Within r²SCAN+rVV10, K3Bi (P63cm) is found to have a mean Bader basin volume (K) of 28.7 Å³ and a mean Bader basin volume (Bi) of 88.8 Å³.